Q: What does r²SCAN on HSE06 geometries give for Al on Si's site next to interstitial H in alpha-quartz SiO2 [P3221] (charge +1, spin 1/2, about C1 symmetry, nucleus: O with 1 Si at 1.61 Å and 1 Al at 1.69 Å, 2.65 Å from the atom with the most spin) (remark: HSE06, which gave the structure, may spread the hole too far)?
A: The CQ(¹⁷O) is 4.49 MHz and the ∫(ρ↑ − ρ↓) dV over the atom's Voronoi cell is 0.226 electrons.

Task: estimate the r²SCAN on HSE06 geometries result for a tungsten-for-hafnium substitution in monoclinic HfO₂ [P2₁/c, #14] (charge -2, spin 1, about C1 symmetry, nucleus: O with 3 Hf at 2.06 to 2.13 Å, 2.8 Å from the atom with the most spin) (remark: this charge is never the stable one).
Answer: CQ(¹⁷O) 0.88 MHz and ∫(ρ↑ − ρ↓) dV over the atom's Voronoi cell 0.034 electrons